DFT results

Compound  System  Method  Remark  Result
decomposition of CH3OH* to CH3O* + H* on the (110) surface of molybdenum precovered with ethylbenzene at 1.7 molecules per square nanometer  1.75 nm² cell, PhEt: ethylbenzene  harmonic transition-state theory on optB88-vdW//rev-vdW-DF2  the same calculation in rev-vdW-DF2 missed its lab check on clean surfaces' barriers; the search may have missed a lower arrangement of the layer  log10(k_f/s⁻¹) at 200 °C 12.3; log10(k_f/s⁻¹) at 300 °C 12.4; log10(k_f/s⁻¹) at 400 °C 12.4; 300 °C reverse rate constant per site at unit coverages, log10(k/s⁻¹) -1.7
the reaction SiH2I2* → SiHI2* + H* on Si-terminated tetragonal MoSi2(112) precovered with 12.1 O per nm²  1.24 nm² cell  harmonic transition-state theory on optB88-vdW//rev-vdW-DF2  the same calculation in rev-vdW-DF2 missed its lab check on clean surfaces' barriers; the surface itself rearranges; the layer has a lower arrangement that the search missed; may include a further rebuilding of the surface  log10(k_f/s⁻¹) at 200 °C 1.9; log10(k_f/s⁻¹) at 300 °C 3.7; log10(k_f/s⁻¹) at 400 °C 5.0; 300 °C reverse rate constant per site at unit coverages, log10(k/s⁻¹) 1.5
decomposition of adsorbed CHC(C)C to adsorbed CHCC and adsorbed atomic carbon on the Ru(10-15) surface  -  harmonic transition-state theory on r²SCAN+rVV10//rev-vdW-DF2  the same calculation in rev-vdW-DF2 missed its lab check on barriers  log10(k_f/s⁻¹) at 200 °C 6.5; log10(k_f/s⁻¹) at 300 °C 7.8; log10(k_f/s⁻¹) at 400 °C 8.6; 300 °C reverse rate constant per site at unit coverages, log10(k/s⁻¹) -4.2
bimolecular surface step from Al(CH3CH(CH2)CH3)3* + TiF4* to Al(CH3CH(CH2)CH3)3F* + TiF3* on Al3Ti(110) terminated by Al atoms  -  harmonic transition-state theory on optB88-vdW//rev-vdW-DF2  the same calculation in rev-vdW-DF2 missed its lab check on barriers; the saddle is only one stage's, and another may be higher; DFT didn't follow the whole path  log10 k_fwd (s⁻¹ per site, unit coverages) at 200 °C 0.6; log10 k_fwd (s⁻¹ per site, unit coverages) at 300 °C 2.8; log10 k_fwd (s⁻¹ per site, unit coverages) at 400 °C 4.4; 300 °C reverse rate constant per site at unit coverages, log10(k/s⁻¹) 3.4
reaction RhCp(CO)2* + H* → Rh(CO)2* + CpH* on Al/Rh-terminated RhAl(110)  -  harmonic transition-state theory on optB88-vdW//rev-vdW-DF2  the same calculation in rev-vdW-DF2 missed its lab check on barriers; the saddle has no imaginary mode on a rigid slab; the saddle is only one stage's, and another may be higher; the barrier may be too low, as DFT didn't follow the whole path; DFT didn't follow the whole path  log10 k_fwd (s⁻¹ per site, unit coverages) at 200 °C 1.5; log10 k_fwd (s⁻¹ per site, unit coverages) at 300 °C 3.5; log10 k_fwd (s⁻¹ per site, unit coverages) at 400 °C 4.9; 300 °C reverse rate constant per site at unit coverages, log10(k/s⁻¹) 1.0
surface reaction Ta(NH)F3(ads) → Ta(HF)NF2(ads) on N-terminated ε-TaN(10-11)  -  harmonic transition-state theory on rev-vdW-DF2  this method missed its lab check on barriers; a lower path, on which other bonds change too, may exist; the barrier may be too low, as DFT didn't follow the whole path; a much lower path may exist  log10(k_f/s⁻¹) at 200 °C -10.5; log10(k_f/s⁻¹) at 300 °C -6.3; log10(k_f/s⁻¹) at 400 °C -3.3; log10(k_rev/s⁻¹) at 300 °C 6.8
surface reaction C2H4_ads → CH2CH_ads + H_ads on C54-type TiSi2(131) terminated by both Si and Ti atoms (axis convention a < b < c)  -  harmonic transition-state theory on RPBE//rev-vdW-DF2  the barrier may be too low, as DFT didn't follow the whole path  log10(k_f/s⁻¹) at 200 °C 4.7; log10(k_f/s⁻¹) at 300 °C 6.3; log10(k_f/s⁻¹) at 400 °C 7.4; 300 °C reverse rate constant per site at unit coverages, log10(k/s⁻¹) 6.0; log10 of the reactive sticking coefficient at 300 °C -5.8
surface reaction SiCH3* → CH3* + Si* on the Si-terminated TaSi2(10-12) surface  -  harmonic transition-state theory on r²SCAN+rVV10//rev-vdW-DF2  the same calculation in rev-vdW-DF2 missed its lab check on barriers  log10(k_f/s⁻¹) at 200 °C -5.9; log10(k_f/s⁻¹) at 300 °C -2.6; log10(k_f/s⁻¹) at 400 °C -0.4; 300 °C reverse rate constant per site at unit coverages, log10(k/s⁻¹) 0.1
CH3C* dissociation into CH3* and C* on the Al/Sc-terminated Al3Sc(111) surface  -  harmonic transition-state theory on rev-vdW-DF2  this method missed its lab check on barriers  log10(k_f/s⁻¹) at 200 °C -4.2; log10(k_f/s⁻¹) at 300 °C -1.0; log10(k_f/s⁻¹) at 400 °C 1.2
W(CH3)2* → W(CH2)(CH3)* + H* on W(110)  -  harmonic transition-state theory on rev-vdW-DF2  this method missed its lab check on barriers  log10(k_f/s⁻¹) at 200 °C 10.0; log10(k_f/s⁻¹) at 300 °C 10.6; log10(k_f/s⁻¹) at 400 °C 11.0; 300 °C reverse rate constant per site at unit coverages, log10(k/s⁻¹) 7.7
BO(a) → B(a) + O(a) dissociation step on the Al-terminated Al3Ta(110) facet  -  harmonic transition-state theory on optB88-vdW//rev-vdW-DF2  the same calculation in rev-vdW-DF2 missed its lab check on barriers  log10(k_f/s⁻¹) at 200 °C -2.1; log10(k_f/s⁻¹) at 300 °C 0.4; log10(k_f/s⁻¹) at 400 °C 2.2; 300 °C reverse rate constant per site at unit coverages, log10(k/s⁻¹) 6.7
elementary step RhCl(CO)2* + H* ⟶ Rh(CO)2* + HCl* on H-precovered Rh(111) at 11.9 H per nm²  surface cell area 1.01 nm²  harmonic transition-state theory on RPBE//rev-vdW-DF2  no saddle was found on the path; may be too fast, as any rise to the separated fragments isn't counted  log10 k_fwd (s⁻¹ per site, unit coverages) at 200 °C 6.8; log10 k_fwd (s⁻¹ per site, unit coverages) at 300 °C 8.5; log10 k_fwd (s⁻¹ per site, unit coverages) at 400 °C 9.7
reaction Ir(MeCp)(cod)* → Ir(MeCp)* + cod* on Ir(211)  cod: 1,5-cyclooctadiene  harmonic transition-state theory on RPBE//rev-vdW-DF2  DFT didn't follow the whole path; an earlier saddle may be higher  log10(k_f/s⁻¹) at 200 °C 4.9; log10(k_f/s⁻¹) at 300 °C 6.4; log10(k_f/s⁻¹) at 400 °C 7.5; 300 °C reverse rate constant per site at unit coverages, log10(k/s⁻¹) -12.6; log10 of the reactive sticking coefficient at 300 °C -3.2
the reaction AlBrI* → AlI* + Br* on Al-terminated γ-TiAl(110)  -  harmonic transition-state theory on r²SCAN+rVV10//rev-vdW-DF2  the same calculation in rev-vdW-DF2 missed its lab check on barriers; the slab's lower magnetic state isn't used  log10(k_f/s⁻¹) at 200 °C 8.8; log10(k_f/s⁻¹) at 300 °C 9.4; log10(k_f/s⁻¹) at 400 °C 9.9; 300 °C reverse rate constant per site at unit coverages, log10(k/s⁻¹) 11.4
SiClF(ads) → SiCl(ads) + F(ads) on NiSi(010) (Ni/Si termination, b < a < c)  -  harmonic transition-state theory on rev-vdW-DF2  this method missed its lab check on barriers  log10(k_f/s⁻¹) at 200 °C 8.6; log10(k_f/s⁻¹) at 300 °C 9.3; log10(k_f/s⁻¹) at 400 °C 9.8; 300 °C reverse rate constant per site at unit coverages, log10(k/s⁻¹) 6.2
Ni(CH2CHCH2)2* -> Ni(CH2CHCH2)(CH2CCH2)* + H* on δ-Ni2Si(100) with Ni termination, in the b < a < c setting  -  harmonic transition-state theory on optB88-vdW//rev-vdW-DF2  the same calculation in rev-vdW-DF2 missed its lab check on barriers  log10(k_f/s⁻¹) at 200 °C 5.2; log10(k_f/s⁻¹) at 300 °C 6.6; log10(k_f/s⁻¹) at 400 °C 7.6; 300 °C reverse rate constant per site at unit coverages, log10(k/s⁻¹) 6.8; log10 of the reactive sticking coefficient at 300 °C 0.0